Computed values

Compound, System, Functional, Remark, Estimated outward kinetic energy of the ejected Al atom after a recoil of 21.75 eV [eV]
bare amorphous Al2O3, "recoil ejection of Al from the surface, kick along the outward normal to the Al atom, which has 4 Al-O bonds to the surface and lies 1.23 Å below the highest atom, 1.11 nm² cell at 0 K", r²SCAN molecular dynamics, not checked against measurements; a learned potential made the glass, 3.43